Computed values

Formula & Symmetry & System & Method & Result \\
\hline
Cr2Pt6B & - & (111)-oriented film, thickness ≈ 14 Å, indices referred to the ordered cell & r2SCAN meta-GGA & density of states N(E) averaged over approximately EF ± 0.2 eV 0.884 states/eV per atom; spin polarization P close to the Fermi level 46.34 %; largest on-site spin moment 3.738 Bohr magnetons \\
tetragonal CrCuAl(110) surface & P4/nmm & 8.3 Å thick & r2SCAN meta-GGA & density of states N(E) averaged over approximately EF ± 0.2 eV 0.540 states/eV per atom \\